DFT (r2SCAN) predicts that Sr2Ag5Ga3 [P-4m2] has a bare Drude plasma energy of 4.38 eV, a smallest principal Drude plasma energy ħω_p of 3.18 eV, an energy of the lowest plasmon mode of 9.25 eV, a −ε_1/ε_2 at 633 nm of 0.57, a total solar absorptance of an opaque surface of 31 % and a visible light transmission (VLT) through a 10 nm film of 28 %.
DFT (r2SCAN) gives tetragonal intermetallic BaMg2ZnGa [#107] a NN Zn–Ga separation of 2.54 angstrom, a NN Mg–Ga separation of 2.82 angstrom and a NN Ba–Zn separation of 3.59 angstrom.
r2SCAN+rVV10 gives trigonal WSeS [#164] an energy separation between the two highest valence bands of 0.54 eV.
DFT (r2SCAN) gives tetragonal intermetallic ZrTaAu [#129] a ratio of absorption cross-section to particle volume for a small sphere suspended in water at wavelengths of 400 to 700 nm of 11 μm²/μm³ and a ratio of absorption cross-section to particle volume for a small sphere suspended in water at wavelengths of 700 to 1350 nm of 5.8 μm²/μm³.
DFT (r2SCAN) predicts that cubic RbAg3Ca4F12 (rubidium silver calcium fluoride) [#204] has a Ca NQR frequency ν_NQR (highest line) of 0.034 MHz, a principal EFG component V_zz at the F site of 2.55 ×10²¹ V/m² and a fluorine electric field gradient (EFG) asymmetry parameter of 0.58.
DFT (r2SCAN) predicts that orthorhombic RbKF3 (rubidium potassium fluoride) [#74] has a ⟨q_Bader⟩(Rb) of 0.91 e, a ⟨q_Bader⟩(K) of 0.89 e and a ⟨q_Bader⟩(F) of -0.60 e.
r2SCAN shifted to the HSE06 gap gives orthorhombic CsMg3ZnP3 (cesium magnesium zinc phosphide) [#25] a theoretical absorption edge offset above E_g of 0.19 eV, a threshold energy for direct absorption of 10 per micrometer of 3.21 eV, an absorption coefficient at 589 nm from direct transitions of 0.00 per μm and an ideal solar cell efficiency for a 0.5 μm thick absorber with direct absorption only of 16.4 %.
r2SCAN+rVV10 gives the 119Sn Mössbauer spectrum of Ti4SnTe8 [R-3m] a Sn IS vs. CaSnO3 or SnO2 of 3.47 mm/s, a quadrupolar splitting for Sn of 0.17 mm/s, a principal EFG component V_zz at the Sn site of -2.06 ×10²¹ V/m² and a tin electric field gradient (EFG) asymmetry parameter of 0.00.
r2SCAN+rVV10 predicts that triclinic C28H28CdCl2N8 [#2] has an electron effective mass at 2° from the b axis of 1.9 m_e, an electron mass in a direction 13° away from the perpendicular to the b–c plane of 4.5 m_e and an electron effective mass at 5° from the normal to the ab plane of 13 m_e.
DFT (r2SCAN) predicts that tetragonal intermetallic Zr2RuAu [#123] has a modulus of rigidity (G) of 42.2 GPa, a Young modulus of 116 GPa, a Poisson's ratio of 0.38, a crystal density of 10.7 g/cm³, a hydrostatic bulk modulus of 162 GPa and an A^U of 0.29.
DFT (r2SCAN) predicts that rhombohedral Li4HgAs2 (lithium mercury arsenide) [#166] has an average electron effective mass of 0.48 m_e.
DFT (r2SCAN) gives tetragonal intermetallic Pd12Au3Zn [#123] a NN Pd–Pd separation of 2.71 angstrom, a NN Pd–Zn separation of 2.71 angstrom and a NN Pd–Au separation of 2.79 angstrom.
DFT (r2SCAN) gives triclinic Eu3AuO6 (europium gold oxide) [#2] a band gap pressure coefficient of 3.6 meV/GPa, a theoretical bandgap volume deformation potential α_V of -0.44 eV, a theoretical V(∂E_g^dir/∂V) of -1.09 eV, a logarithmic volume derivative of the magnetic moment of 0.13 and a hydrostatic bulk modulus of 123 GPa.
DFT (r2SCAN) gives Pr21Fe8C12Bi7 [Fm-3m] a bare Drude plasma energy of 0.96 eV, an energy of the lowest plasmon mode of 13.47 eV, a total solar absorptance of an opaque surface of 55 %, a visible light transmission (VLT) through a 10 nm film of 34 % and an interband ε_2 averaged over 800–2500 nm of 22.
DFT (r2SCAN) predicts that hexagonal CrN (chromium nitride) [#194] has an average spin moment per Cr atom including induced moments of 2.46 μB.
hybrid DFT (HSE06) predicts that cubic NaInBr2 (sodium indium bromide) [#227] has a theoretical band-gap energy of 2.93 eV.